Simulation summary

We ran r2SCAN on a 2D form of MoSTe (+2% biaxial strain in its plane) (remark: doubtful) and found that its ionization energy is 4.46 eV.
When Y2ScInN4 [I-4m2] (+1.5% biaxial strain in the (001) plane) is calculated with PBE, the strain normal to the (001) plane is -1.065 %.
When ZrSe2 (zirconium(IV) selenide) [Fm-3m, #225] is calculated with WC, the mean Fermi velocity is 3.577 10⁵ m/s.
When PF5 (pentafluorophosphorane) [P63/mmc, #194] (+2.25% shear strain between [1-100] and [0001]) is calculated with PBEsol+D3(BJ), the energy relative to the unstrained cell is 0.087 meV/atom and the shear stress is 0.092 GPa.